Computed values

Q: What does r²SCAN+U give for CaLaV2O6 (space group Pm)?
A: The K/G is 1.95, the speed of sound (longitudinal) is 7.57 km s⁻¹, the shear-wave speed c_s is 4.18 km s⁻¹, the average elastic wave velocity v_m is 4.65 km s⁻¹, the θ_Debye is 615 K and the theoretical minimum κ_L is 1.7 W/mK.

Q: What does r²SCAN give for SrPd2GeSi (space group P4/nmm)?
A: The number of 4d electrons per palladium atom in filled states is 9.3, the mean energy of the filled palladium 4d states measured from the Fermi level is -3.71 eV, the number of 4s electrons per germanium atom in filled states is 1.6, the mean energy of the filled germanium 4s states measured from the Fermi level is -8.43 eV, the number of 4p electrons per germanium atom in filled states is 2.9 and the mean energy of the filled germanium 4p states measured from the Fermi level is -3.00 eV.

Q: What does r²SCAN+rVV10 give for BaAs2Se4 (space group Cc)?
A: The elastic constant C46 is 4.3 GPa.

Q: What does r²SCAN give for Ni2Pd (space group Fd-3m)?
A: The number of 3d electrons per nickel atom in filled states is 8.8, the mean energy of the filled nickel 3d states measured from the Fermi level is -2.01 eV, the number of 4d electrons per palladium atom in filled states is 9.3 and the mean energy of the filled palladium 4d states measured from the Fermi level is -2.82 eV.

Task: estimate the r²SCAN+U result for Ba2Mn3(SeO3)6 (space group P21/c).
Answer: n-type DOS effective mass 9.1 mₑ, effective density of states at the conduction band edge at 300 K 6.8e+20 per cm³, CB1–CB2 separation within the CBM spin channel 0.00 eV, effective hole mass 37 mₑ, density of states effective mass of holes 13 mₑ and effective DOS N_v (T = 300 K) 1.1e+21 per cm³

Task: estimate the r²SCAN result for Fe2Pt3 (space group Fdd2).
Answer: plasma energy 4.14 eV, root-mean-square Fermi velocity 3.78 ×10⁵ m/s, resistivity–mean free path product (ρλ) 14.8 ×10⁻¹⁶ Ω m², smallest intraband plasma frequency 3.89 eV, ħω_p (max) 4.43 eV and figure of merit ρλ along the optimal transport axis 12.9 ×10⁻¹⁶ Ω m²

Q: What does r²SCAN give for Sc2Ir5ZnSi2 (space group P4/mbm)?
A: The volume is 15.0 Å³ per atom.

Q: What does r²SCAN give for V2CrFe (space group Fm-3m)?
A: The unscreened Drude ħω_p is 4.38 eV, the energy of the lowest plasmon mode is 10.31 eV, the solar absorptance α_s (opaque) is 41 %, the luminous transmittance of a 10 nm thick film is 17 % and the average interband contribution to Im(ε) in the 800–2500 nm range is 41.

Q: What does r²SCAN give for Sc3Ti (space group P63/mmc)?
A: The number of 3d electrons per scandium atom in filled states is 1.9, the mean energy of the filled scandium 3d states measured from the Fermi level is -0.88 eV, the number of 3d electrons per titanium atom in filled states is 2.9 and the mean energy of the filled titanium 3d states measured from the Fermi level is -0.82 eV.

Q: What does r²SCAN+rVV10 give for Na2U2PuSe6 (space group C2/m)?
A: The saturation magnetization is 0.37 T.

Task: estimate the r²SCAN result for CaAu2Ge (space group Cmcm).
Answer: volume 20.2 Å³ per atom

Task: estimate the r²SCAN+U result for LiU2O6 (space group Pnn2).
Answer: net spin moment μ_S from a spin-orbit calculation 0.93 μB per formula unit